According to LDA, InGaNAs in R3m (+1% biaxial strain in the (11-20) plane) (remark: doubtful) has an energy relative to the unstrained cell of 1.202 meV/atom. At the GW (G0W0@PBE) level, MoSeTe in P63mc (ε_biax = +0.5% in the (0001) plane) shows a calculated band gap of 0.89 eV. According to HSE06@PBE, α-GeTe in R3m (-1.5% biaxial strain in the (0001) plane) has a calculated band gap of 0.44 eV. In the lab, unstrained GeTe (R3m) shows an optical gap of 0.8 eV (crystalline, approximate absorption edge, probably Burstein-shifted above the true gap). According to r²SCAN, AsTe in F-43m has a volume of 35.7 Å³/atom. At the GGA-PBEsol level, Ge2SnTe3 in P1 (P1 chemical order, 56% hetero-pairs) shows a density of 6.474 g/cm³, a mean distance to the nearest neighbour of 2.883 Å, a lattice constant a of 7.383 Å, a lattice constant b of 7.395 Å and a lattice constant c of 7.406 Å. At the r²SCAN level, PbBi2V2O9 in Cmc21 shows a largest spin moment on one atom of 0.000 μB. At the r2SCAN+D3(BJ)-ATM level, fluorite-type strontium chloride (ε_biax = +2% in the (001) plane) shows an electron effective mass of 0.40 m_e. At the r²SCAN level, NbO10TaV2 in Pm (ε_biax = +2.4% in the (100) plane) shows an energy relative to the unstrained cell of 15.42 meV/atom and a mean in-plane stress, positive in tension of 7.178 GPa.